Simulation summary

ordered PbSe$_{0.5}$Te$_{0.5}$ in P2/m (P2/m order) was studied in DFT-PBE, where its energy relative to the Pm order equals 1.815 meV/atom. Zr$_2$CN in Pnma was studied in PET-MAD-S 1.6 (machine-learned potential), where its energy relative to the Pm order equals -0.249 meV/atom. Within MS2, ScInAl2N4 in P1 (P1 order with 56% unlike pairs) (remark: doubtful: it includes the strain energy of another functional's geometry) is found to have an energy relative to the Pm order of -9.805 meV/atom. Within DFT (LDA), ScAlB$_2$N$_4$ in P1 (P1 order with 67% unlike pairs) (remark: doubtful: it includes the strain energy of another functional's geometry) is found to have an energy relative to the Pm order of -194.9 meV/atom. Within AM05, ordered Ga$_{0.75}$Al$_{0.25}$As in Cm (Cm order with 46% unlike pairs) (remark: doubtful: it includes the strain energy of another functional's geometry) is found to have an energy relative to the Pm order of 0.226 meV/atom. ordered Ga$_{0.5}$Al$_{0.5}$N in Cm was studied in PBE+D3(BJ) (remark: doubtful: it includes the strain energy of another functional's geometry), where its energy relative to the Pm order equals -6.299 meV/atom. Within PET-OMat-S (machine-learned potential), ordered Ga$_{0.75}$Al$_{0.25}$Sb in P1 (Cm order with 42% unlike pairs) is found to have an energy relative to the Pm order of -0.004 meV/atom. ordered PbS$_{0.375}$Se$_{0.625}$ in Pmmm was studied in DFT-r2SCAN, where its energy relative to the Pm order equals 2.496 meV/atom.